Computed values

Within HSE06, Na2AgAsTe4 (I-4) is found to have a ΔH_f of -0.39 eV atom⁻¹.
Within PBEsol, SrPdSn2Si (I4mm) is found to have a single-crystal elastic constant C33 of 110.8 GPa, a single-crystal elastic constant C44 of 36.20 GPa, a Poisson's ratio ν_H in the Hill approximation of 0.324, a longitudinal acoustic velocity (polycrystalline average) of 4.128 km s⁻¹, a S-wave velocity of the polycrystalline material of 2.108 km s⁻¹ and a Debye temperature from elastic constants of 247.5 K.
Within r²SCAN, intermetallic KRb3Mg4Bi4 (I4mm, no. 107) (remark: doubtful) is found to have a m_h* (harmonic average over directions) of 0.456 m_e.
Within HSE06, Nb2BC (Amm2, no. 38) is found to have a V/N of 10.8 Å^3/atom.